{"formula": "elemental silicon-I", "case": "S on a lattice site neighboring Sn on a lattice site, charge 0, atom: S with 3 Si at 2.43 to 2.45 Å and 1 Sn at 2.63 Å, part of the defect", "xc": "r2SCAN ΔSCF", "remark": "such values missed their lab check, which had only other elements; one k-point can split like atoms by about 0.3 eV", "initial-state contribution to the S 2p core-level shift relative to substitutional S on the Si site in charge state 0 [eV]": -0.14}